## YScO3 (P3m1)
PBE results
average volume per atom: 12.6 Å³/atom